Calculated properties

When a neutral vacancy on the Cu sublattice (VCu) in Cu2 O5 Sr3 [Immm] (Cu-rich) is calculated with DFT (r2SCAN), the unrelaxed formation energy is 3.23 eV and the change of net moment is 1 μB.